Simulation summary

[one-shot HSE06 on r2SCAN+rVV10 orbitals and geometries] slab model of the orthorhombic Pca21 HfO2 (001) surface (free-standing, 6 cation layers), polar axis c, 1×2 cell, with 2 × (OH⁻ added on the positive face and H⁺ added on the negative face), doped with 1 Ba for Hf and 1 O vacancy per 52 Å² cell, dopants in the outermost cation layer at the polarization's negative face (remark: the same calculation in r2SCAN+rVV10 missed its lab check; the doped film is only metastable with the dopants in the middle; includes a lasting rearrangement of the host with the dopants in the middle): segregation energy from the film's middle (negative if favorable) = -2.725 eV per Ba